Computed values

PBEsol+DMFT run on half-Heusler SnRhTa finished: maximum PM-phase persistent d-shell moment = 0.000 μ_B, maximum equal-time d-shell moment = 1.210 μ_B
PBEsol+DMFT run on FeB-type MnB, -1% biaxial strain in the (100) plane finished: maximum PM-phase persistent d-shell moment = 1.170 μ_B, maximum equal-time d-shell moment = 2.206 μ_B, ratio of the quasiparticle effective mass to the band mass = 2.761
PBEsol+DMFT run on rhombohedral Ti3PtTa2 [R-3m] finished: maximum PM-phase persistent d-shell moment = 0.085 μ_B, maximum equal-time d-shell moment = 1.614 μ_B, ratio of the quasiparticle effective mass to the band mass = 1.093
PBEsol+DMFT run on MoV2S6 [R-3] finished: maximum PM-phase persistent d-shell moment = 0.352 μ_B, maximum equal-time d-shell moment = 1.847 μ_B, ratio of the quasiparticle effective mass to the band mass = 1.307
PBEsol+DMFT run on L12 Ni3Ge [Pm-3m], -4.5% biaxial strain in the (111) plane finished: maximum PM-phase persistent d-shell moment = 0.073 μ_B, maximum equal-time d-shell moment = 0.992 μ_B, ratio of the quasiparticle effective mass to the band mass = 1.478
PBEsol+DMFT run on AlVO4 [Cmcm] finished: maximum PM-phase persistent d-shell moment = 0.014 μ_B, maximum equal-time d-shell moment = 1.474 μ_B
PBEsol+DMFT run on tetragonal NiAu2Sr2O2Se2 [I4/mmm] finished: maximum PM-phase persistent d-shell moment = 1.804 μ_B, maximum equal-time d-shell moment = 1.862 μ_B
PBEsol+DMFT run on rhombohedral NiGdO3 [R-3c] finished: maximum PM-phase persistent d-shell moment = 0.570 μ_B, maximum equal-time d-shell moment = 1.348 μ_B, ratio of the quasiparticle effective mass to the band mass = 2.611
PBEsol+DMFT run on tetragonal FeRbSe2 [I-4m2] (remark: not the ground state) finished: maximum PM-phase persistent d-shell moment = 1.898 μ_B, maximum equal-time d-shell moment = 2.453 μ_B, ratio of the quasiparticle effective mass to the band mass = 3.231
PBEsol+DMFT run on orthorhombic InCr2B2 [Cmmm] finished: maximum PM-phase persistent d-shell moment = 0.409 μ_B, maximum equal-time d-shell moment = 1.959 μ_B, ratio of the quasiparticle effective mass to the band mass = 1.401
PBEsol+DMFT run on hexagonal MoZrSe4 [P-6m2] finished: maximum PM-phase persistent d-shell moment = 0.076 μ_B, maximum equal-time d-shell moment = 1.792 μ_B
PBEsol+DMFT run on CaFe2Si2N [I4/mmm] finished: maximum PM-phase persistent d-shell moment = 0.977 μ_B, maximum equal-time d-shell moment = 1.912 μ_B, ratio of the quasiparticle effective mass to the band mass = 2.607
PBEsol+DMFT run on hcp Co [P63/mmc], +1% uniaxial strain along [1-100] finished: maximum PM-phase persistent d-shell moment = 0.655 μ_B, maximum equal-time d-shell moment = 1.587 μ_B, ratio of the quasiparticle effective mass to the band mass = 2.031
PBEsol+DMFT run on hexagonal Sn6Ga2Mn [P-62m] (remark: not the ground state) finished: maximum PM-phase persistent d-shell moment = 3.008 μ_B, maximum equal-time d-shell moment = 3.287 μ_B
PBEsol+DMFT run on cubic SnNi4Zr [F-43m] finished: maximum PM-phase persistent d-shell moment = 0.112 μ_B, maximum equal-time d-shell moment = 1.020 μ_B, ratio of the quasiparticle effective mass to the band mass = 1.437
PBEsol+DMFT run on orthorhombic In2Fe [Fmmm], on the lattice of FeSn2 finished: maximum PM-phase persistent d-shell moment = 1.546 μ_B, maximum equal-time d-shell moment = 2.182 μ_B, ratio of the quasiparticle effective mass to the band mass = 3.763
PBEsol+DMFT run on Ti3Ni2Ga [P4/mmm] finished: maximum PM-phase persistent d-shell moment = 0.316 μ_B, maximum equal-time d-shell moment = 1.663 μ_B, ratio of the quasiparticle effective mass to the band mass = 1.344
PBEsol+DMFT run on tetragonal Ni2PdIrSi2 [P4mm] finished: maximum PM-phase persistent d-shell moment = 0.032 μ_B, maximum equal-time d-shell moment = 0.958 μ_B, ratio of the quasiparticle effective mass to the band mass = 1.132
PBEsol+DMFT run on hexagonal GaPdO2 [P63/mmc] finished: maximum PM-phase persistent d-shell moment = 0.064 μ_B, maximum equal-time d-shell moment = 0.883 μ_B, ratio of the quasiparticle effective mass to the band mass = 1.280
PBEsol+DMFT run on trigonal V2ZrS4Se2 [P-3m1], -1.5% biaxial strain in the (0001) plane finished: maximum PM-phase persistent d-shell moment = 0.793 μ_B, maximum equal-time d-shell moment = 1.941 μ_B, ratio of the quasiparticle effective mass to the band mass = 1.755
PBEsol+DMFT run on tetragonal AuRuTa [I4mm] finished: maximum PM-phase persistent d-shell moment = 0.093 μ_B, maximum equal-time d-shell moment = 1.487 μ_B, ratio of the quasiparticle effective mass to the band mass = 1.142
PBEsol+DMFT run on hexagonal Nb2AgB6 [P6/mmm], on the lattice of MgNb2B6 finished: maximum PM-phase persistent d-shell moment = 0.051 μ_B, maximum equal-time d-shell moment = 1.675 μ_B, ratio of the quasiparticle effective mass to the band mass = 1.052
PBEsol+DMFT run on orthorhombic Nb [Fddd] finished: maximum PM-phase persistent d-shell moment = 0.095 μ_B, maximum equal-time d-shell moment = 1.736 μ_B, ratio of the quasiparticle effective mass to the band mass = 1.113
PBEsol+DMFT run on orthorhombic In3Pd2TiZr2 [Amm2] finished: maximum PM-phase persistent d-shell moment = 0.498 μ_B, maximum equal-time d-shell moment = 1.709 μ_B, ratio of the quasiparticle effective mass to the band mass = 1.225